Computed values

r2SCAN+rVV10 gives Mg2TeS (I-42d) a m*<sub>DOS</sub> (electrons) of 0.27 mₑ, a conduction-band effective DOS at 300 K of 3.5e+18 cm⁻³, a spacing of the two lowest CBs of 0.00 eV, a m<sub>h</sub> of 3.2 mₑ, an effective hole mass for density of states calculations of 4.8 mₑ and a N<sub>v</sub> at 300 K of 2.7e+20 cm⁻³.
r2SCAN+rVV10 gives Tl<sub>3</sub>TaSe<sub>3</sub>S (R3m, No. 160) a m*<sub>DOS</sub> (electrons) of 2.8 mₑ, a conduction-band effective DOS at 300 K of 1.2e+20 cm⁻³, a spacing of the two lowest CBs of 0.04 eV, a m<sub>h</sub> of 0.75 mₑ, an effective hole mass for density of states calculations of 2.0 mₑ and a N<sub>v</sub> at 300 K of 6.9e+19 cm⁻³.
r2SCAN+rVV10 predicts that C<sub>12</sub>H<sub>17</sub>NO<sub>2</sub>S<sub>4</sub> (P-1, No. 2) has a m*<sub>DOS</sub> (electrons) of 4.3 mₑ, a conduction-band effective DOS at 300 K of 2.3e+20 cm⁻³, a spacing of the two lowest CBs of 0.00 eV, a m<sub>h</sub> of 7.5 mₑ, an effective hole mass for density of states calculations of 7.1 mₑ and a N<sub>v</sub> at 300 K of 4.8e+20 cm⁻³.
r2SCAN+rVV10 gives K<sub>3</sub>Y<sub>3</sub>PuS<sub>8</sub> (R-3m, No. 166) a m*<sub>DOS</sub> (electrons) of 6.8 mₑ, a conduction-band effective DOS at 300 K of 4.4e+20 cm⁻³, an energy separation to the next conduction band of the same spin of 0.09 eV, a spin splitting between the conduction band edges of 1.15 eV, a m<sub>h</sub> of 2.1 mₑ and an effective hole mass for density of states calculations of 2.0 mₑ.
r2SCAN predicts that KBiP4O12 (P21/c) has a m*<sub>DOS</sub> (electrons) of 5.3 mₑ, a conduction-band effective DOS at 300 K of 3e+20 cm⁻³, a spacing of the two lowest CBs of 0.00 eV, a m<sub>h</sub> of 3.8 mₑ, an effective hole mass for density of states calculations of 5.2 mₑ and a N<sub>v</sub> at 300 K of 3e+20 cm⁻³.
r2SCAN+rVV10 gives Rb<sub>2</sub>AgBrCl<sub>6</sub> (I4/mmm, No. 139) a m*<sub>DOS</sub> (electrons) of 1.9 mₑ, a conduction-band effective DOS at 300 K of 6.8e+19 cm⁻³, a spacing of the two lowest CBs of 0.00 eV, a m<sub>h</sub> of 0.16 mₑ, an effective hole mass for density of states calculations of 0.29 mₑ and a N<sub>v</sub> at 300 K of 3.9e+18 cm⁻³.
r2SCAN+rVV10 predicts that Sr4SeS3 (C2/m) has a m*<sub>DOS</sub> (electrons) of 1.0 mₑ, a conduction-band effective DOS at 300 K of 2.5e+19 cm⁻³, a spacing of the two lowest CBs of 0.84 eV, a m<sub>h</sub> of 0.93 mₑ, an effective hole mass for density of states calculations of 1.1 mₑ and a N<sub>v</sub> at 300 K of 3.1e+19 cm⁻³.
r2SCAN+rVV10 predicts that K<sub>2</sub>NpBr<sub>2</sub>Cl<sub>4</sub> (C2/m, No. 12) has a m*<sub>DOS</sub> (electrons) of 7.6 mₑ, a conduction-band effective DOS at 300 K of 5.3e+20 cm⁻³, an energy separation to the next conduction band of the same spin of 0.01 eV, a spin splitting between the conduction band edges of 0.54 eV, a m<sub>h</sub> of 16 mₑ and an effective hole mass for density of states calculations of 11 mₑ.